Simulation summary

Within transition-state theory on HSE06-D3(BJ)//r2SCAN+rVV10 with a CCSD(T) cluster correction, the reaction Cl* + H* → HCl(g) (recombinative desorption) at the two atoms of one dimer (Si-Cl and Si-H) on Cl-terminated Si(001)-(2×1) except at the reaction site (slab model with a 2.36 nm² lateral cell) (remark: r2SCAN+rVV10 missed its lab check on barriers; the products lie above the transition state; the saddle may be that of another motion) is found to have a log10[k(400 °C)/s⁻¹] of -5.3, a log10[k(600 °C)/s⁻¹] of -0.8, a log10[k(800 °C)/s⁻¹] of 2.0 and a log10[k(1000 °C)/s⁻¹] of 3.9. The reaction NH3(g) → NH2* + H* (dissociative adsorption) at the two atoms of one dimer (bare Ge and bare Ge) on 2×1-reconstructed clean Si(001) (slab model with a 2.36 nm² lateral cell) was studied in transition-state theory on rev-vdW-DF2//r2SCAN+rVV10 (remark: r2SCAN+rVV10 missed its lab check on barriers; the adsorbed state is at another site), where its log10 k (s⁻¹) for barrier crossing from the adsorbed state, 400 °C equals 1.3, its log10 k (s⁻¹) for barrier crossing from the adsorbed state, 600 °C equals 3.9, its log10 k (s⁻¹) for barrier crossing from the adsorbed state, 800 °C equals 5.6 and its log10 k (s⁻¹) for barrier crossing from the adsorbed state, 1000 °C equals 6.8.